crystal; system; theory; remark; ⁶⁷Zn Fermi contact parameter a [MHz]; axial hyperfine parameter b(⁶⁷Zn) (where A∥ = a + 2b) [MHz]
β-gallium(III) oxide; pair made of a vacant oxygen site and a zinc atom occupying a gallium lattice site (Vac_O–Zn_Ga), charge 0, spin 1/2, on the O site with 3 Ga at a mean 1.91 Å and the Ga site with 6 O at a mean 2.00 Å, about C1 symmetry, nucleus: Zn with 5 O at 1.96 to 2.16 Å, part of the defect, 3.38 Å from the atom with the most spin; PBEsol on HSE06 geometries; "this charge is never the stable one; the isotropic part lacks core polarization"; 15.3; 1.97